DFT results

## BaSr2Ti3O9 (P-3m1), -0.5% biaxial strain in the (0001) plane
PBEsol results
E(ε) − E(0): 0.847 meV/atom
average in-plane stress (σxx + σyy)/2 (tensile > 0): -1.946 GPa